Calculated properties

CpCo(CO)2/Ti(0001) (bare surface), coverage 0.84 per nm², intact
functional: r2SCAN+rVV10
remark: partly dissociated, with a bond stretched by over 18%; may include a change of the slab's magnetic state; the slab's magnetism is unchecked; the slab's magnetism is probably much exaggerated
largest change in Co–C bond distance upon adsorption: 2.235 Å